optB88-vdW//rev-vdW-DF2 run on CH₃C(CH₂)NC(CH₃)NCCH₂ on Ni-terminated δ-Ni₂Si(100), axes b < a < c (remark: the same calculation in rev-vdW-DF2 missed its lab check on binding energies) finished: harmonic free energy of adsorption at 10 Pa (200 °C) = -1.71 eV, harmonic free energy of adsorption at 10 Pa (300 °C) = -1.36 eV, harmonic free energy of adsorption at 10 Pa (400 °C) = -1.00 eV
PBEsol on HSE06 geometries run on IGZO in P2/m, No. 10, substitutional nitrogen impurity at the oxygen site neighboring a substitutional aluminum impurity at the gallium site, Ga and Zn ordered in rows, charge +2, spin 1/2, on the O site with 2 Ga and 2 Zn at a mean 1.99 Å, about Cs symmetry, nucleus: In with 6 O at 2.13 to 2.23 Å, 3.02 Å from the atom with the most spin finished: quadrupole coupling eQVzz/h of ¹¹⁵In = 145 MHz, net spin on the atom (in its Voronoi cell) = 0.000 electrons